First-principles data

## Cu3VO6 (Cmc2_1, orthorhombic)
derived from Berry phases for the Born charges (r2SCAN+U) results
largest principal component of the Born dynamical charge on vanadium: 4.80 e